Simulation summary

intermetallic Ce2Pd2Pb(100) (space group P4/mbm, no. 127) (3.9 Å thick film) was studied in PET-OMat-S (machine-learned potential), where its surface energy σ equals 0.59 J m⁻². The (100) surface of PbO (space group P212121) (7.9 Å film) was studied in DFT (LDA) (remark: doubtful: it includes the strain energy of another functional's geometry), where its surface energy σ equals 0.26 J m⁻². Within DFT-HSE06, intermetallic ScZrGa4(010) (space group Imm2, no. 44) (13.1 Å thick film) (remark: doubtful: it includes the strain energy of another functional's geometry) is found to have a surface energy σ of 1.65 J m⁻². intermetallic VCrRuGa(110) (space group F-43m, no. 216) (4.2 Å thick film) was studied in DFT-PBEsol (remark: doubtful), where its surface energy σ equals 2.26 J m⁻². intermetallic Ni3AgAl4(11-20) (space group R3m, no. 160) (4.1 Å thick film) was studied in DFT-r2SCAN (remark: doubtful: the cells may differ in a second way, such as a distortion that only some of them made, so their differences needn't come from the stated change), where its surface energy σ equals 1.31 J m⁻². Within DFT-PBEsol, the (100) face of tantalum vanadium silicide TaVSi (space group P4/nmm, no. 129) (12.3 Å thick film) is found to have a surface energy σ of 3.04 J m⁻². Within DFT-r2SCAN, the (010) face of titanium tungsten nickel silicide TiWNi2Si2 (space group P21/m, no. 11) (9.0 Å thick film) is found to have a surface energy σ of 2.73 J m⁻². The (100) surface of MgZn2S2Te (space group Imm2) (8.0 Å film) was studied in DFT-r2SCAN, where its surface energy σ equals 0.35 J m⁻². Within DFT-PBEsol, Sr2Bi2O2Te3(010) (space group C2/m, no. 12) (6.4 Å thick film) is found to have a surface energy σ of 0.68 J m⁻². YPo(001) (space group Fm-3m, no. 225) (9.4 Å thick film) was studied in DFT-PBEsol, where its surface energy σ equals 0.37 J m⁻². Within r²SCAN+D3(BJ)-ATM, Sr2SiO4(010) (space group Fddd, no. 70) (5.1 Å thick film) is found to have a surface energy σ of 0.82 J m⁻². intermetallic Ni3AgSn3(010) (space group Cm, no. 8) (4.1 Å thick film) was studied in r²SCAN+rVV10 (remark: doubtful: it includes the strain energy of another functional's geometry), where its surface energy σ equals 1.26 J m⁻². intermetallic Ti2TaMo6(010) (space group C2/m, no. 12) (19.8 Å thick film) was studied in DFT-HSE06 (remark: doubtful: it includes the strain energy of another functional's geometry), where its surface energy σ equals 3.07 J m⁻². intermetallic MgHfIr2(110) (space group Fm-3m, no. 225) (11.2 Å thick film) was studied in optB88-vdW (remark: doubtful: it includes the strain energy of another functional's geometry), where its surface energy σ equals 2.15 J m⁻². Within PET-MAD-S 1.6+D3(BJ) (machine-learned potential), tetragonal LaNbO4(101) (4.9 Å thick film) is found to have a surface energy σ of 1.09 J m⁻². intermetallic Zr3Sn(111) (space group Pm-3m, no. 221) (7.6 Å thick film) was studied in DFT-r2SCAN, where its surface energy σ equals 1.47 J m⁻². ordered Ba0.75Ca0.25(11-20) (space group P-6m2, no. 187) (4.2 Å thick film) was studied in vdW-DF3-opt2 (remark: doubtful: it includes the strain energy of another functional's geometry), where its surface energy σ equals 0.44 J m⁻². The (100) face of barium copper oxide Ba2Cu3O5 (space group Cmmm, no. 65) (7.9 Å thick film) was studied in DFT-PBEsol, where its surface energy σ equals 0.65 J m⁻². intermetallic Ti4AuZn(110) (space group P4/mmm, no. 123) (8.5 Å thick film) was studied in r²SCAN+SOC (remark: doubtful: it includes the strain energy of another functional's geometry), where its surface energy σ equals 2.08 J m⁻². intermetallic BaPdZnAl(11-20) (space group R3m, no. 160) (4.4 Å thick film) was studied in DFT (LDA) (remark: doubtful: it includes the strain energy of another functional's geometry), where its surface energy σ equals 1.00 J m⁻². intermetallic Ba3CuIn(010) (space group C2/m, no. 12) (8.6 Å thick film) was studied in PET-OMAD-S (machine-learned potential), where its surface energy σ equals 0.22 J m⁻². Within DFT-PBEsol, the (001) surface of Ti5Ni6Al (space group Immm) (6.0 Å film) is found to have a surface energy σ of 2.06 J m⁻². intermetallic ScZrBi(001) (space group P4/nmm, no. 129) (7.9 Å thick film) was studied in MACE-MPA-0 (machine-learned potential), where its surface energy σ equals 0.67 J m⁻². Within r²SCAN+SOC, intermetallic TiTaMo2(110) (space group P4mm, no. 99) (4.4 Å thick film) (remark: doubtful: it includes the strain energy of another functional's geometry) is found to have a surface energy σ of 2.65 J m⁻². Within DFT-r2SCAN, the (010) surface of Tl2Cu2ZrS4 (space group C2/m) (7.4 Å film) is found to have a surface energy σ of 0.46 J m⁻². Within DFT-HSE06, the (100) face of hafnium tantalum germanide HfTaGe (space group I4/mmm, no. 139) (7.7 Å thick film) (remark: doubtful: it includes the strain energy of another functional's geometry) is found to have a surface energy σ of 2.56 J m⁻². intermetallic Fe2Ir3(10-11) (space group R-3m, no. 166) (6.9 Å thick film) was studied in DFT-PBEsol, where its surface energy σ equals 3.04 J m⁻². Within vdW-DF3-opt1, the (101) surface of Ca3Al2O6 (space group I4/mmm) (7.2 Å film) (remark: doubtful: it includes the strain energy of another functional's geometry) is found to have a surface energy σ of 1.13 J m⁻². Within PET-OMat-S (machine-learned potential), ordered CuTe0.5Se1.5(010) (space group Cc, no. 9) (11.4 Å thick film) is found to have a surface energy σ of 0.13 J m⁻². Within DFT-PBEsol, tetragonal rutile VO2(101) (4.8 Å thick film) is found to have a surface energy σ of 0.93 J m⁻². The (111) surface of vacancy-ordered double perovskite K2TiCl6 (space group Fm-3m) (5.6 Å film) was studied in TM (remark: doubtful: it includes the strain energy of another functional's geometry), where its surface energy σ equals 0.11 J m⁻². intermetallic IrCo4Ni3(11-20) (space group P3m1, no. 156) (3.8 Å thick film) was studied in MACE-MPA-0 (machine-learned potential), where its surface energy σ equals 2.41 J m⁻².